| Formula | Symmetry | Functional | Remark | Result | experimental value |
|---|---|---|---|---|---|
| trigonal PtCs<sub>2</sub>O | P-3m1 | HSE06 | - | theoretical least direct gap 1.54 eV; density 7.18 g/cm³; energy above competing phases 216 meV/atom | - |
| BaPaO3 | Pm-3m | r2SCAN | - | theoretical least direct gap 0.29 eV | - |
| defect chalcopyrite Ga<sub>2</sub>HgS<sub>4</sub> | I-4 | HSE06 | - | theoretical least direct gap 2.66 eV | smallest direct gap 2.84 eV (thiogallate, 300 K, optical) |
| orthorhombic ordered Ba<sub>0.5</sub>Ca<sub>0.5</sub>F<sub>2</sub> | Cmc2<sub>1</sub> | HSE06 | - | theoretical least direct gap 8.47 eV | - |
| tetragonal Mn<sub>2</sub>NaSbSe | I4mm | HSE06 | - | theoretical least direct gap 1.33 eV | - |
| LiMgSb | Pnma | r²SCAN+rVV10 | - | theoretical least direct gap 1.66 eV | - |
| L-SbOF | - | HSE06 | - | theoretical least direct gap 4.51 eV | - |
| orthorhombic SiBr<sub>2</sub> | Pnma | HSE06 | - | theoretical least direct gap 2.63 eV | - |
| trigonal ZrLi<sub>2</sub>F<sub>6</sub> | - | HSE06 | - | theoretical least direct gap 9.13 eV | - |
| monoclinic WCaO<sub>4</sub> | P2/c | HSE06 | - | theoretical least direct gap 5.14 eV | - |
| tetragonal LaK<sub>5</sub>Te<sub>8</sub> | I-4 | r²SCAN+rVV10 | - | theoretical least direct gap 1.05 eV | - |
| CsTaO3 | Pmma | HSE06 | - | theoretical least direct gap 4.60 eV | - |
| orthorhombic Ho<sub>2</sub>PbS<sub>4</sub> | Pnma | r²SCAN+rVV10 | 4f levels left out | theoretical least direct gap 2.54 eV | - |
| monoclinic MoTiHg<sub>3</sub>O<sub>2</sub>F<sub>8</sub> | P2<sub>1</sub> | HSE06 | - | theoretical least direct gap 3.31 eV | - |
| triclinic Na<sub>2</sub>SbAsSe<sub>4</sub> | P-1 | HSE06 | - | theoretical least direct gap 1.46 eV | - |
| ZrBr2 | R3m | HSE06 | - | theoretical least direct gap 1.90 eV | - |
| tetragonal ZnNaAs | P4/nmm | r2SCAN | - | theoretical least direct gap 0.94 eV | - |
| monoclinic VBaLiO<sub>4</sub> | Cc | r2SCAN | - | theoretical least direct gap 4.42 eV | - |
| cubic HfRbCsF<sub>6</sub> | F-43m | HSE06 | - | theoretical least direct gap 9.36 eV | - |
| LaBi2O4I | P4/mmm | HSE06 | - | theoretical least direct gap 2.43 eV | - |
| monoclinic CdSb<sub>2</sub>S<sub>3</sub>Br<sub>2</sub> | C2/m | HSE06 | - | theoretical least direct gap 2.20 eV | - |
| orthorhombic Cs<sub>3</sub>GeI<sub>3</sub>Br<sub>2</sub> | Amm2 | HSE06 | - | theoretical least direct gap 2.06 eV | - |
| monoclinic HgHCO<sub>3</sub> | P2<sub>1</sub>/c | HSE06+D3 | - | theoretical least direct gap 4.72 eV; density 5.54 g/cm³; energy above competing phases 11 meV/atom | - |
| cubic TlCs<sub>2</sub>Sb | Fm-3m | HSE06 | - | theoretical least direct gap 1.03 eV; density 5.38 g/cm³; energy above competing phases 269 meV/atom | - |